Computed values

When Sc2Co [I4/mcm] is calculated with LDA, the magnetic moment is 0.00 Bohr magnetons per atom.

We ran rVV10 on CdI2-type CoI2 (remark: in its own antiferromagnetic order) and found that its magnetic moment is 0.00 Bohr magnetons per atom.